First-principles data

| Formula | Symmetry | System | Theory | Remark | Result |
|---|---|---|---|---|---|
| monoclinic Hf2TeO6 | C2/c | - | r²SCAN+rVV10 | - | mean atomic volume 12.5 A^3/atom |
| hexagonal PtSnO6C | P6_3mc | - | r²SCAN+rVV10 | - | calculated energy band gap 1.98 eV |
| hexagonal V2SnO5 | P6_3/mmc | - | r²SCAN+U+rVV10 | the magnetic order is undecided | net magnetization 0.50 μB/atom |
| monoclinic VZrTbO6 | P2/c | ISPIN = 1 | r²SCAN | 4f levels left out | calculated energy band gap 3.02 eV |
| monoclinic Ta3Te | P2_1/m | - | r²SCAN | - | bulk modulus B 39 GPa |
| VNiB | Cmcm | - | r²SCAN | - | bulk modulus B 262 GPa |
| monoclinic CuNiV2 | P2/m | - | r²SCAN | - | maximum local moment m_max 1.24 μB; saturation magnetic polarisation Js 0.01 T; abs((N_↑ − N_↓)/(N_↑ + N_↓)) at EF 1 % |
| monoclinic SnSc2SiSe6 | C2/c | - | r²SCAN+rVV10 | - | mean atomic volume 27.0 A^3/atom |
| tetragonal Ag4TeO5(112) surface | I-4m2 | - | r²SCAN | - | surface formation energy 0.64 J/m² |
| rhombohedral Ti2CO | R-3m | - | r²SCAN | - | net magnetization 0.00 μB/atom |
| orthorhombic InMgO2 | Pnnm | - | r²SCAN | - | net magnetization 0.00 μB/atom |
| Sr3Ti2TcO9 | P-3m1 | - | r²SCAN+U | - | net magnetization 0.00 μB/atom |
| AgAuIn2Te4 | P-42m | - | r²SCAN+rVV10 | - | D_calc 6.47 g/cm3; energy of cohesion 3.08 eV/atom |
| CsLiMnS2 | I-4m2 | - | HSE06 | - | net magnetization 0.00 μB/atom |
| monoclinic Ta2Ti3C4 | C2/m | - | r²SCAN | - | mean atomic volume 11.6 A^3/atom |
| orthorhombic CoMn3(001) surface | Cmcm | - | r²SCAN | - | work function Φ 4.59 eV |
| tetragonal GaCu5O3S | I4/mmm | - | r²SCAN+rVV10 | - | maximum local moment m_max 0.21 μB; saturation magnetic polarisation Js 0.00 T; abs((N_↑ − N_↓)/(N_↑ + N_↓)) at EF 0.00 %; energy advantage of parallel spin alignment over the best alternative arrangement -7 meV per magnetic atom |
| cubic Mo16Ti4AlS32 | P-43m | double counting: fixed, bands: r2scan, kelvin: 600 | r²SCAN+DMFT at 600 K with a fixed double counting | - | magnetic-ion PDOS normalized to the total DOS at the poorer DMFT gap edge (0 when the gap is absent or determined by a wide band) 0.00 % |
| monoclinic CrFeO3 | C2/m | - | r²SCAN+U | - | maximum local moment m_max 3.70 μB; saturation magnetic polarisation Js 0.00 T; energy advantage of parallel spin alignment over the best alternative arrangement -152.4 meV per magnetic atom |
| cubic NiCo3 | Fm-3m | - | r²SCAN | - | D_calc 8.98 g/cm3; E_hull (compound itself excluded from the hull) 66 meV per atom; energy of cohesion 4.66 eV/atom; Fermi-level density of states 0.81 per eV per atom |
| monoclinic Sc2GeSe5 | P2_1/c | - | r²SCAN+rVV10 | - | D_calc 4.59 g/cm3; E_hull (compound itself excluded from the hull) 64 meV per atom; energy of cohesion 4.53 eV/atom |
| K4Sr4PtTi3Ru4O24 | P-43m | - | r²SCAN, by a search for non-collinear orders | - | net moment μ_net with unconstrained spin directions 6.00 μB per formula unit |
| Be3SiB2 | Pnma | (100) surface | r²SCAN | - | work function Φ 4.89 eV |
| cubic AlNbMn2 | Fm-3m | - | PBEsol | - | modulus of rigidity (G) 109 GPa; Young modulus 279 GPa |
| orthorhombic Cu2Nd2O5 | Pbam | - | r²SCAN+U | 4f moments left out | net magnetization 0.00 μB/atom |
| orthorhombic Ga3Fe8O16 | Cmc2_1 | - | r²SCAN+U | - | mean atomic volume 10.7 A^3/atom |
| monoclinic SnBiF5 | P2_1/c | - | r²SCAN+rVV10 | - | D_calc 6.71 g/cm3; E_hull (compound itself excluded from the hull) 26 meV per atom; energy of cohesion 4.04 eV/atom |
| La2VO5 | Pnma | - | r²SCAN+U | the magnetic order is undecided | net magnetization 0.00 μB/atom |
| monoclinic Ni6Y3N | C2/m | - | r²SCAN | - | heat of formation -0.58 eV/atom |
| trigonal BiAuW5 | P3m1 | - | r²SCAN | - | D_calc 16.73 g/cm3; E_hull (compound itself excluded from the hull) 44 meV per atom; energy of cohesion 6.47 eV/atom; Fermi-level density of states 0.41 per eV per atom |
| tetragonal ZnLiAsSe4(101) surface | I-4 | - | r²SCAN | perhaps lowered by a distortion | surface formation energy 0.31 J/m² |
| tetragonal LiBH4 (lithium tetrahydroborate) | P4_2/m | (100) surface | r²SCAN | - | surface formation energy 0.06 J/m² |